Q: What does DFT (r2SCAN) give for B on Al's site next to Sc on Al's site in wurtzite AlN (P63mc) (charge 0) (remark: such values missed their lab check, which had only other elements)?
A: The initial-state Al 2p binding-energy shift from the perfect crystal (mean over 2 atoms 2.6 Å from the defect's centre) is 0.04 eV, the initial-state Al 2p binding-energy shift from the perfect crystal (one atom 3.4 Å from the defect's centre) is 0.06 eV, the initial-state Al 2p binding-energy shift from the perfect crystal (mean over 2 atoms 4.0 Å from the defect's centre, the lower in value of 2 sorts there) is 0.04 eV, the initial-state Al 2p binding-energy shift from the perfect crystal (one atom 4.0 Å from the defect's centre, the higher in value of 2 sorts there) is 0.09 eV and the initial-state Al 2p binding-energy shift from the perfect crystal (one atom 5.2 Å from the defect's centre) is 0.21 eV.